At the N12 level, substitutional indium on the aluminum site in Al3 Cu1 Si2 Zr3 in P31m, no. 157 (site fraction 1/9) shows a density of states within about 0.4 eV of the Fermi level of 0.423 states/eV per atom.

According to hybrid DFT (HSE06), Ag substituting for Hg in HgCr2Se4 in I41/amd (1 in 4) has a density of states within about 0.4 eV of the Fermi level of 0.174 states/eV per atom, a spin polarisation near the Fermi level of 45.10 %, a net spin moment of the cell of 23.1 μB and a largest spin moment on one atom of 3.169 μB.

At the DFT (r2SCAN) level, a neutral hafnium-site vacancy (site 1 of 2) in C6 Hf3 Nb1 Ta2 in P-1, no. 2 (supercell of 24 atoms) shows a density of states within about 0.4 eV of the Fermi level of 0.199 states/eV per atom.

At the DFT (PBEsol) level, neutral germanium on the iridium site (6-fold site) in Ge6 Ir7 Ti4 in Im-3m, no. 229 (supercell of 34 atoms) shows a density of states within about 0.4 eV of the Fermi level of 0.766 states/eV per atom.

According to DFT (r2SCAN), a neutral tellurium-site vacancy in In1 Ni2 Te1 in Pbcm, no. 57 (supercell of 32 atoms) has a density of states within about 0.4 eV of the Fermi level of 0.565 states/eV per atom.

According to hybrid DFT (HSE06), Lu substituting for Ru (site 1 of 2) in 9R-BaRuO3 in R-3m (1 in 6) has a density of states within about 0.4 eV of the Fermi level of 0.334 states/eV per atom.

According to WC, substitutional zinc on the tin site in Ca1 Ni4 Sn2 Sr1 in P-6m2, no. 187 (with 25% zinc) has a density of states within about 0.4 eV of the Fermi level of 0.657 states/eV per atom.

At the DFT (r2SCAN) level, Ga3 Hf3 Zn1 in C2/m, no. 12 shows a density of states within about 0.4 eV of the Fermi level of 0.450 states/eV per atom.

At the DFT (PBEsol) level, a neutral aluminum-site vacancy in Al2 C1 Mn2 Y1 in P4/mmm, no. 123 (supercell of 24 atoms) shows a density of states within about 0.4 eV of the Fermi level of 0.632 states/eV per atom, a spin polarisation near the Fermi level of -18.89 %, a net spin moment of the cell of 8.71 μB and a largest spin moment on one atom of 1.243 μB.

According to TM, W substituting for Ti in Ti6N in C2/m (1 in 24) has a density of states within about 0.4 eV of the Fermi level of 0.913 states/eV per atom.

At the r2SCAN+SOC level, substitutional magnesium on the niobium site in Nb4 O5 in P4<sub>2</sub>/nmc, no. 137 (site fraction 1/16) shows a density of states within about 0.4 eV of the Fermi level of 0.291 states/eV per atom.

At the rVV10 level, substitutional tellurium on the sulfur site (site 2 of 4) in S8 Sn1 Ti1 Zr2 in P2/m, no. 10 (site fraction 1/16) shows a density of states within about 0.4 eV of the Fermi level of 0.190 states/eV per atom.

According to DFT (PBEsol), a neutral tantalum-site vacancy in Al2 C4 Ta1 Ti5 in P-3m1, no. 164 (supercell of 48 atoms) has a density of states within about 0.4 eV of the Fermi level of 0.296 states/eV per atom.

At the r2SCAN+D3(BJ) level, neutral antimony on the copper site in Cu2 O4 S2 Sb2 Y1 in I4/mmm, no. 139 (supercell of 44 atoms) shows a density of states within about 0.4 eV of the Fermi level of 0.215 states/eV per atom.

At the r2SCAN+SOC level, La substituting for Y (14-fold site) in MgY4Zn2Al in R-3m (1 in 16) shows a density of states within about 0.4 eV of the Fermi level of 0.778 states/eV per atom.

At the vdW-DF3-opt2 level, Bi1 Ca2 Sb1 in R3m, no. 160 shows a density of states within about 0.4 eV of the Fermi level of 0.236 states/eV per atom.